Simulation summary

| crystal | symmetry | method | axial thermal expansivity (1/c)(dc/dT) at 300 K from an ML potential [10⁻⁶/K] |
|---|---|---|---|
| Sc4Ru7SiAs5 | I4mm, No. 107 | a learned potential, quasi-harmonic to first order, on a structure that the potential relaxed and DFT didn't | 8.6 |
| ZrTa6B4C5 | R-3m, No. 166 | a learned potential, quasi-harmonic to first order, on a structure that the potential relaxed and DFT didn't | 5.6 |